With harmonic transition-state theory on r2SCAN+rVV10//rev-vdW-DF2, we obtain for Al(C2H5)F2* dissociation to Al(C2H5)F* + F* on the CoAl(110) surface exposing both Al and Co (remark: the same calculation in rev-vdW-DF2 missed its lab check on barriers; the slab's lower magnetic state isn't used) a base-10 logarithm of the forward reaction rate constant in s⁻¹ at 200 °C of 8.0, a base-10 logarithm of the forward reaction rate constant in s⁻¹ at 300 °C of 8.9, a base-10 logarithm of the forward reaction rate constant in s⁻¹ at 400 °C of 9.5, a common logarithm of the rate constant of the back reaction in s⁻¹ per site, at 300 °C and unit coverages of 12.2 and a base-10 logarithm of the reactive sticking coefficient at 300 °C of 0.0. With harmonic transition-state theory on optB88-vdW//rev-vdW-DF2, we obtain for Mo(CH2CHCCH2)* → Mo* + CH2CHCCH2* on the Mo(110) surface (remark: the same calculation in rev-vdW-DF2 missed its lab check on barriers; a bond is so stretched that an adsorbate may be little more than its pieces) a base-10 logarithm of the forward reaction rate constant in s⁻¹ at 200 °C of 9.9, a base-10 logarithm of the forward reaction rate constant in s⁻¹ at 300 °C of 10.3 and a base-10 logarithm of the forward reaction rate constant in s⁻¹ at 400 °C of 10.6. Calculations on Al(N(CH3)2)2* + RhCl3* → Al(N(CH3)2)2Cl* + RhCl2* on the Al/Rh-terminated RhAl(110) surface with harmonic transition-state theory on rev-vdW-DF2 (remark: this method missed its lab check on barriers; the path may rise further; only an estimate, as no saddle converged) yield a log10 of the forward rate constant in s⁻¹ at 200 °C, per site at unit coverages of 10.5, a log10 of the forward rate constant in s⁻¹ at 300 °C, per site at unit coverages of 11.0, a log10 of the forward rate constant in s⁻¹ at 400 °C, per site at unit coverages of 11.3 and a common logarithm of the rate constant of the back reaction in s⁻¹ per site, at 300 °C and unit coverages of 2.3. With harmonic transition-state theory on optB88-vdW//rev-vdW-DF2, we obtain for TaF3(ads) → TaF2(ads) + F(ads) on Al-terminated Al3Ta(110) (remark: the same calculation in rev-vdW-DF2 missed its lab check on barriers) a base-10 logarithm of the forward reaction rate constant in s⁻¹ at 200 °C of 9.2, a base-10 logarithm of the forward reaction rate constant in s⁻¹ at 300 °C of 9.9, a base-10 logarithm of the forward reaction rate constant in s⁻¹ at 400 °C of 10.4, a common logarithm of the rate constant of the back reaction in s⁻¹ per site, at 300 °C and unit coverages of 11.5 and a base-10 logarithm of the reactive sticking coefficient at 300 °C of 0.0. Calculations on the reaction H2* → 2 H* on Ru(0001) precovered with 1.9 PhEt per nm² (1.59 nm² cell, PhEt: ethylbenzene) with harmonic transition-state theory on RPBE//rev-vdW-DF2 (remark: an adsorbed state may be short-lived) yield a base-10 logarithm of the forward reaction rate constant in s⁻¹ at 200 °C of 10.6, a base-10 logarithm of the forward reaction rate constant in s⁻¹ at 300 °C of 11.0 and a base-10 logarithm of the forward reaction rate constant in s⁻¹ at 400 °C of 11.3. Calculations on the reaction AlH2(N(CH3)2)* → AlH(N(CH3)2)* + H* on Al-terminated θ-CuAl2(001) with harmonic transition-state theory on r2SCAN+rVV10//rev-vdW-DF2 (remark: the same calculation in rev-vdW-DF2 missed its lab check on barriers) yield a base-10 logarithm of the forward reaction rate constant in s⁻¹ at 200 °C of 5.0, a base-10 logarithm of the forward reaction rate constant in s⁻¹ at 300 °C of 6.4, a base-10 logarithm of the forward reaction rate constant in s⁻¹ at 400 °C of 7.4, a common logarithm of the rate constant of the back reaction in s⁻¹ per site, at 300 °C and unit coverages of 9.1 and a base-10 logarithm of the reactive sticking coefficient at 300 °C of 0.0. Calculations on the reaction Al(N(CH3)2)3F* → Al(N(CH3)2)2F* + N(CH3)2* on Al-terminated RuAl(100) with harmonic transition-state theory on optB88-vdW//rev-vdW-DF2 (remark: the same calculation in rev-vdW-DF2 missed its lab check on barriers) yield a base-10 logarithm of the forward reaction rate constant in s⁻¹ at 200 °C of 7.6, a base-10 logarithm of the forward reaction rate constant in s⁻¹ at 300 °C of 8.5, a base-10 logarithm of the forward reaction rate constant in s⁻¹ at 400 °C of 9.2 and a common logarithm of the rate constant of the back reaction in s⁻¹ per site, at 300 °C and unit coverages of 5.1. With harmonic transition-state theory on RPBE//rev-vdW-DF2, we obtain for the reaction CH2CO* → CH2* + CO* on Rh(111) a base-10 logarithm of the forward reaction rate constant in s⁻¹ at 200 °C of 10.4, a base-10 logarithm of the forward reaction rate constant in s⁻¹ at 300 °C of 11.1, a base-10 logarithm of the forward reaction rate constant in s⁻¹ at 400 °C of 11.5, a common logarithm of the rate constant of the back reaction in s⁻¹ per site, at 300 °C and unit coverages of 2.3 and a base-10 logarithm of the reactive sticking coefficient at 300 °C of -0.4. Calculations on SiF2I(ads) → SiFI(ads) + F(ads) on C54-TiSi2(131) (Si/Ti termination, a < b < c) with harmonic transition-state theory on optB88-vdW//rev-vdW-DF2 (remark: the same calculation in rev-vdW-DF2 missed its lab check on barriers) yield a base-10 logarithm of the forward reaction rate constant in s⁻¹ at 200 °C of 5.7, a base-10 logarithm of the forward reaction rate constant in s⁻¹ at 300 °C of 6.9, a base-10 logarithm of the forward reaction rate constant in s⁻¹ at 400 °C of 7.7 and a common logarithm of the rate constant of the back reaction in s⁻¹ per site, at 300 °C and unit coverages of 2.2. Calculations on the reaction Cu(dmap)2* → Cu(dmap)* + dmap* on Cu(111) (dmap: 1-dimethylamino-2-propoxide) with harmonic transition-state theory on optB88-vdW//rev-vdW-DF2 (remark: the same calculation in rev-vdW-DF2 missed its lab check on barriers; the saddle has no imaginary mode on a rigid slab) yield a base-10 logarithm of the forward reaction rate constant in s⁻¹ at 200 °C of 9.3, a base-10 logarithm of the forward reaction rate constant in s⁻¹ at 300 °C of 9.8, a base-10 logarithm of the forward reaction rate constant in s⁻¹ at 400 °C of 10.2, a common logarithm of the rate constant of the back reaction in s⁻¹ per site, at 300 °C and unit coverages of 7.3 and a base-10 logarithm of the reactive sticking coefficient at 300 °C of 0.0. With harmonic transition-state theory on optB88-vdW//rev-vdW-DF2, we obtain for WCl5* + SiH3* → WCl4* + SiH3Cl* on tetragonal WSi2(112) (Si termination) (remark: the same calculation in rev-vdW-DF2 missed its lab check on barriers; the saddle is mainly another motion than the bond's breaking; a reactant or product has no intact minimum; further bonds break past the saddle) a log10 of the forward rate constant in s⁻¹ at 200 °C, per site at unit coverages of 5.9, a log10 of the forward rate constant in s⁻¹ at 300 °C, per site at unit coverages of 6.8 and a log10 of the forward rate constant in s⁻¹ at 400 °C, per site at unit coverages of 7.4. Calculations on the reaction Ni(CH3CH(CH2)NC(CH3)NCH(CH3)CH3)(iPr-amd)* → Ni(iPr-amd)* + CH3CH(CH2)NC(CH3)NCH(CH3)CH3* on Al/Ni-terminated NiAl(110) (iPr-amd: N,N'-diisopropylacetamidinate) with harmonic transition-state theory on RPBE//rev-vdW-DF2 yield a base-10 logarithm of the forward reaction rate constant in s⁻¹ at 200 °C of 12.8, a base-10 logarithm of the forward reaction rate constant in s⁻¹ at 300 °C of 12.8, a base-10 logarithm of the forward reaction rate constant in s⁻¹ at 400 °C of 12.9 and a common logarithm of the rate constant of the back reaction in s⁻¹ per site, at 300 °C and unit coverages of 2.2.